First-principles data

According to DFT-r2SCAN, In2Sc2La2O [I4/mmm] (remark: metallic, and in good metals electrons carry most of the heat) has a Pugh's ratio B/G of 1.54, a speed of longitudinal sound waves of 4.45 km/s, a sound velocity v_T (shear mode) of 2.62 km/s, an average acoustic velocity of 2.91 km/s, a Debye characteristic temperature of 296 K and a minimum lattice thermal conductivity of 0.63 W/(m·K).
At the DFT-r2SCAN level, Sn2Pt2CaBa [P-3m1] (remark: metallic, and in good metals electrons carry most of the heat) shows a Pugh's ratio B/G of 2.36, a speed of longitudinal sound waves of 3.43 km/s, a sound velocity v_T (shear mode) of 1.79 km/s, an average acoustic velocity of 2.00 km/s, a Debye characteristic temperature of 201 K and a minimum lattice thermal conductivity of 0.45 W/(m·K).